First-principles data

We ran RPBE//rev-vdW-DF2 on the reaction Ir(MeCp)(cod)* → Ir(cyclo[CCH2CH2CHCHCH2CH2CH])(MeCp)* + H* on Ir(111) precovered with 7.4 O per nm² (1.61 nm² cell, cod: 1,5-cyclooctadiene) (remark: any barrier to entering the layer is left out) and found that its apparent activation energy relative to the gas-phase reactant is 2.13 eV.
We ran r2SCAN+rVV10//rev-vdW-DF2 on the step CH3CH2I* → CH2CH2I* + H* on hfac-precovered Rh(111) (1.3 hfac/nm²) (1.57 nm² cell, hfac: hexafluoroacetylacetonate) (remark: the same calculation in rev-vdW-DF2 missed its lab check on clean surfaces' barriers; any barrier to entering the layer is left out; the slab's lower magnetic state isn't used; further bonds break past the saddle) and found that its apparent activation energy relative to the gas-phase reactant is -1.07 eV.
We ran rev-vdW-DF2 on the loss of one O atom from adsorbed MoO2I2 to the Mo(110) surface, leaving MoOI2* and O*, at an iodine precoverage of 5.3 atoms per nm² (1.12 nm² cell) (remark: this method missed its lab check on clean surfaces' barriers; the barrier may be too high, as the path starts above the reactants' lowest state; the layer rearranges into a higher form than its reference, and a lower one may exist) and found that its apparent activation energy relative to the gas-phase reactant is -2.19 eV and its transition-state energy relative to that on the clean surface, both referenced to the gas phase is 3.67 eV.
When the reaction HI* → H* + I* on Ru(0001) precovered with 3.1 Me-amd per nm² (1.59 nm² cell, Me-amd: N,N'-dimethylacetamidinate) is calculated with rev-vdW-DF2 (remark: this method missed its lab check on clean surfaces' barriers; any barrier to entering the layer is left out; the saddle is mainly another motion than the bond's breaking), the apparent activation energy relative to the gas-phase reactant is -0.08 eV.